Simulation summary

compound, symmetry, system, theory, remark, result, experimental value
In2B2PAs3, Cm, -, PET-OMat-S (machine-learned potential), -, V/N 20.1 Å3/atom, -
Y₁₀Ga₃Bi₃, P6̄2m, "scandium atom occupying an yttrium lattice site (next to 3 Bi, 2 Ga and 10 Y), 1 out of 20", r2SCAN, -, substitution energy 0.32 eV, -
rock-salt strontia, -, -, WC, -, computed maximum bandgap in the neighbourhood of the Fermi energy 3.188 eV; computed gap between the highest occupied and lowest unoccupied levels 3.188 eV, "band gap 6.0 eV (NaCl type, approximate)"
GaAlPSb, P4̄m2, "neutral phosphorus antisite on the gallium site, 32-site supercell, all Δμ = 0 relative to the elemental phases", HSE06, doubtful: it includes the strain energy of another functional's geometry, formation energy E_f 2.49 eV, -
MgRh₂ZnGa₂, P3̄m1, -, r2SCAN, -, electronic DOS in a window of about ±0.4 eV centered on the Fermi energy 0.377 states/eV per atom, -
Ni3Pb2S2, R-3m, "Ga substituting for Ni, 1 in 12", HSE06, -, computed gap between the highest occupied and lowest unoccupied levels 0.000 eV, -
NiAu₂Sn₄, C2/m, -, GAM, -, electronic DOS in a window of about ±0.2 eV centered on the Fermi energy 0.380 states/eV per atom, -
L12 NbRh₃, -, "(1 1 1) slab, 4.4 Å thick film", mBEEF, -, work function φ 4.84 eV, -